MoRu (Pm-3m) by LDA → density of states within about 0.2 eV of the Fermi level 2.104 states/eV per atom, mean Fermi velocity 3.346 10⁵ m/s, largest spin moment on one atom 0.000 μB
Mo2Rh3Ni (P-6m2, no. 187) by PBEsol → density of states within about 0.2 eV of the Fermi level 1.048 states/eV per atom, spin polarisation near the Fermi level -15.46 %, shear modulus (Hill average) 112.5 GPa, Young's modulus (Hill average) 296.0 GPa, elastic constant C11 416.0 GPa, elastic constant C12 216.5 GPa
RbMoTeO6 (P312, no. 149), -0.5% strain applied along the [0001] axis by LDA → density of states within about 0.2 eV of the Fermi level 0.214 states/eV per atom
Ta2VSi2 (P4/mbm, no. 127) by r2SCAN+SOC → density of states within about 0.2 eV of the Fermi level 0.629 states/eV per atom
MnFeAl2 (P4/mmm, no. 123) by MN12-SX → density of states within about 0.2 eV of the Fermi level 0.293 states/eV per atom, spin polarisation near the Fermi level -21.38 %, largest spin moment on one atom 3.262 μB
ScC2 (P6/mmm, no. 191), fixed ScB2 cell by HSE03 → density of states within about 0.2 eV of the Fermi level 0.414 states/eV per atom, mean Fermi velocity 6.961 10⁵ m/s
WPd4 (R-3m, no. 166) by AM05 → density of states within about 0.2 eV of the Fermi level 1.216 states/eV per atom
NbMoSi4 (P4/mmm) by r2SCAN+SOC → density of states within about 0.2 eV of the Fermi level 0.228 states/eV per atom